At the MACE-MPA-0 (machine-learned potential) level, hexagonal Zn2CoGe (No. 194) shows a lowest optical phonon at the zone centre (negative if imaginary) of 92.12 cm⁻¹. At the MACE-MPA-0 (machine-learned potential) level, monoclinic Mg6Cd4TeS3Se6 (No. 6) shows a lowest optical phonon at the zone centre (negative if imaginary) of 27.84 cm⁻¹. According to DFT-r2SCAN, triclinic Mo2Cu2O7 (No. 2) has a lowest optical phonon at the zone centre (negative if imaginary) of 52.37 cm⁻¹. At the DFT (LDA) level, δ-titanium hydride (No. 225) (under uniaxial strain of -1% in the [110] direction) shows a lowest optical phonon at the zone centre (negative if imaginary) of 1158 cm⁻¹. At the DFT-PBEsol level, CaInCl3 (R3m) shows a lowest optical phonon at the zone centre (negative if imaginary) of 37.93 cm⁻¹, a mean electronic relative permittivity of 3.328, a long-wavelength refractive index (mean over directions) of 1.824 and a birefringence (extraordinary less ordinary index) of 0.017. According to MACE-MPA-0 (machine-learned potential), monoclinic Bi2Ag2Ba2Se3S3 (No. 6) has a lowest optical phonon at the zone centre (negative if imaginary) of 25.63 cm⁻¹. At the MACE-MPA-0 (machine-learned potential) level, tetragonal MnKF2Cl2 (No. 123) shows a lowest optical phonon at the zone centre (negative if imaginary) of 84.13 cm⁻¹. At the PET-OMat-S (machine-learned potential) level, monoclinic TaHfO4 (No. 12) shows a lowest optical phonon at the zone centre (negative if imaginary) of 79.65 cm⁻¹. According to PET-OMat-S (machine-learned potential), rhombohedral Al9CoRuNb (No. 146) has a lowest optical phonon at the zone centre (negative if imaginary) of 123.3 cm⁻¹. According to rVV10, triclinic C10H10Br2N2 (No. 2) has a lowest optical phonon at the zone centre (negative if imaginary) of 30.50 cm⁻¹. According to EAM (force field), tetragonal Ni4W3 (No. 139) (remark: doubtful: it relaxed to a cell whose proportions differ from the given one's by over 8%) has a lowest optical phonon at the zone centre (negative if imaginary) of 73.84 cm⁻¹. According to PET-OMat-S (machine-learned potential), rhombohedral Zn2Ni3Y3N2 (No. 166) has a lowest optical phonon at the zone centre (negative if imaginary) of -58.82 cm⁻¹.